Calculated properties

Formula; System; Method; Remark; Result
RhCl3* → RhCl2* + Cl* on Rh(111) precovered with 11.9 H/nm²; slab area 1.01 × 10⁻¹⁴ cm² per cell; RPBE//rev-vdW-DF2; -; "activation energy (Ea) relative to the adsorbed reactant state 0.25 eV; transition-state energy referenced to the vapor-phase reactant -1.61 eV"
the reaction HCOOH* → HCOO* + H* on Ru(0001) precovered with 3.1 Me-amd per nm²; 1.59 nm² cell, Me-amd: N,N'-dimethylacetamidinate; RPBE//rev-vdW-DF2; the reactant is unbound in this method, so this means little; activation energy (Ea) relative to the adsorbed reactant state 0.56 eV
the reaction HCHO* → HCO* + H* on Mo(110) precovered with 2.7 CH2CHCH2 per nm²; 1.12 nm² cell; optB88-vdW//rev-vdW-DF2; the same calculation in rev-vdW-DF2 missed its lab check on clean surfaces' barriers; "activation energy (Ea) relative to the adsorbed reactant state 0.51 eV; reverse barrier height, Eb,rev, from products at infinite separation on the surface 1.09 eV; TS energy shift, covered minus clean surface, gas-referenced 0.21 eV"
surface reaction W(CH3)6(ad) → W(CH2)(CH3)5(ad) + H(ad) on the Si termination of tetragonal WSi2(112) in the presence of preadsorbed Si (14.5 atoms per nm²); slab area 1.24 × 10⁻¹⁴ cm² per cell; r2SCAN+rVV10//rev-vdW-DF2; "the same calculation in rev-vdW-DF2 missed its lab check on clean surfaces' barriers; an adsorbed state may be short-lived; the search may have missed a lower arrangement of the layer; a lower path, on which other bonds change too, may exist; the barrier may be too low, as DFT didn't follow the whole path"; activation energy (Ea) relative to the adsorbed reactant state 1.98 eV
dissociation of adsorbed AlH2I into AlHI* and H* on Al-terminated NiAl(100); -; rev-vdW-DF2; this method missed its lab check; "activation energy (Ea) relative to the adsorbed reactant state 0.41 eV; transition-state energy referenced to the vapor-phase reactant -2.45 eV"
dissociation of adsorbed cyclo[CH(SiI3)CHCHCHCH] into cyclo[CH(SiI2)CHCHCHCH]* and I* on Co/Si-terminated CoSi2(110); -; rev-vdW-DF2; "this method missed its lab check; DFT didn't follow the whole path"; "activation energy (Ea) relative to the adsorbed reactant state 0.47 eV; transition-state energy referenced to the vapor-phase reactant -1.29 eV"
reaction Cu(Me-amd)* → Cu(CH3NC(CH3)NCH2)* + H* on Al-terminated θ-CuAl2(001) precovered with 16.4 H per nm²; 1.46 nm² cell, Me-amd: N,N'-dimethylacetamidinate; rev-vdW-DF2; "this method missed its lab check on clean surfaces' barriers; the surface itself rearranges; the layer rearranges into a higher form than its reference, and a lower one may exist; an adsorbed state may be short-lived; it may split as it lands; the barrier may be too high, as the path starts above the reactants' lowest state; the search may have missed a lower arrangement of the layer; may include a further rebuilding of the surface"; activation energy (Ea) relative to the adsorbed reactant state 1.41 eV
elementary step CHNH2* → NH2* + CH* on Ti5Si3(0001) with mixed Si/Ti termination; -; RPBE//rev-vdW-DF2; the program warned about an electronic state; activation energy (Ea) relative to the adsorbed reactant state 0.67 eV